a-InGaZnO$_{4}$ (cooling rate 3 K/ps), O atom (bonded to 1 In, 1 Ga and 1 Zn; 3.84 Å from the defect) at interstitial H (charge +1; as a hydroxyl; nearest metals In at 2.5 Å, In at 2.7 Å, In at 2.7 Å, Zn at 2.7 Å and Ga at 2.7 Å)
functional: DFT-r2SCAN
remark: such values missed their lab check; a learned potential made the glass
nuclear quadrupole coupling constant C_Q of ¹⁷O: 5.30 MHz
electric-field-gradient (EFG) asymmetry η: 0.09